Simulation summary

The neutral point defect V_{Ir} in Hf2Cr3Ir [P6_3/mmc, no. 194] (36-atom cell, from the pure elements) was studied in DFT (PBEsol), where its ΔE_f equals 5.03 eV.

The neutral point defect V_{Zn} (site 1 of 3) in Sr4Zn3Ge [Pmm2, no. 25] (32-atom cell, from the pure elements) was studied in vdW-DF (remark: doubtful: it includes the strain energy of another functional's geometry), where its ΔE_f equals 1.08 eV.

A neutral Sn-on-Se antisite (next to 2 Hf and 1 Sn) in a sheet of HfSn2S3Se3 (27-atom cell, from the pure elements) was studied in hybrid DFT (HSE06) (remark: doubtful: it includes the strain energy of another functional's geometry), where its ΔE_f equals 2.33 eV.

A neutral Ti vacancy in Ti2Cr2GaS8 [Imm2] (26-atom cell, from the pure elements) was studied in DFT (r2SCAN), where its ΔE_f equals 5.94 eV.

Within hybrid DFT (HSE06), the neutral point defect V_{Na} in NaSO2Br [P2_1/m, no. 11] (30-atom cell, from the pure elements) (remark: doubtful: it includes the strain energy of another functional's geometry) is found to have a ΔE_f of 4.66 eV.

The neutral point defect F_{i} in Na5HCl4 [I4/mmm, no. 139] (30-atom cell, from the pure elements) was studied in r2SCAN+D3(BJ), where its ΔE_f equals -0.42 eV.

The neutral point defect Sb_{Al} (next to 4 As) in Al6As5Sb [C222, no. 21] (24-atom cell, from the pure elements) was studied in LAK (remark: doubtful: it includes the strain energy of another functional's geometry), where its ΔE_f equals 3.18 eV.

Within hybrid DFT (HSE06), the neutral point defect V_{Sc} in Sc3IrO6 [R-3, no. 148] (40-atom cell, from the pure elements) (remark: doubtful: it includes the strain energy of another functional's geometry) is found to have a ΔE_f of 9.58 eV.

The neutral point defect S_{Sn} in SnSTe [I4_1md, no. 109] (24-atom cell, from the pure elements) was studied in DFT (r2SCAN), where its ΔE_f equals 1.51 eV.

Within BEEF-vdW, the neutral point defect V_{Pt} (site 2 of 4) in Sc2TiPt9 [P4/mmm, no. 123] (24-atom cell, from the pure elements) (remark: doubtful: it includes the strain energy of another functional's geometry) is found to have a ΔE_f of 1.58 eV.

The neutral point defect v_{S} (next to 2 Sn and 1 V) in VSnS4 [P2/c, no. 13] (24-atom cell, from the pure elements) was studied in DFT (r2SCAN) (remark: doubtful: it includes the strain energy of another functional's geometry), where its ΔE_f equals 0.40 eV.

Within DFT (PBEsol), the neutral point defect Se_{Sc} (next to 4 As and 2 Se) in Sc2AsSe [P4/mmm, no. 123] (32-atom cell, from the pure elements) is found to have a ΔE_f of 5.26 eV.

The neutral point defect V_{Mo} (site 2 of 4) in Mo4SSe5Te2 [P1, no. 1] (24-atom cell, from the pure elements) was studied in r2SCAN+rVV10, where its ΔE_f equals 3.98 eV.

The neutral point defect V_{H} in rock-salt potassium hydride (32-atom cell, H-rich) was studied in DFT (r2SCAN), where its ΔE_f equals 1.12 eV.

The neutral point defect V_{W} in WTiC2 [Pmm2, no. 25] (32-atom cell, from the pure elements) was studied in DFT (r2SCAN), where its ΔE_f equals 4.20 eV.

The neutral point defect Mn_{Na} (site 1 of 3) in Na2MnSiSe4 [P-4, no. 81] (32-atom cell, from the pure elements) was studied in r2SCAN+rVV10 (remark: doubtful: it includes the strain energy of another functional's geometry), where its ΔE_f equals 2.29 eV.